Calculated properties

RbNbS6 in Cc by r2SCAN+rVV10 -> computed smallest direct gap 2.04 eV
Eu2H2BrCl in P4mm by r2SCAN -> magnetic moment 2.33 μ_B/atom